DFT results

compound & space group & theory & net magnetic moment [μB per atom] \\
\hline
Au4 F1 P2 Y1 & Cmce & r2SCAN+rVV10 & 0.0 \\
NbFeRh2 & I4/mmm & r²SCAN & 0.0 \\